Calculated properties

rigid-ion Morse (force field) gives monoclinic Ca2Ti2SnSiO10 (space group No. 5) (remark: doubtful: the cell and its end members may not have kept one structure) an energy of mixing ΔE_mix (reference states: CaTiSiO5 and CaTiSnO5, both in space group C2/c) of 30.63 meV atom⁻¹.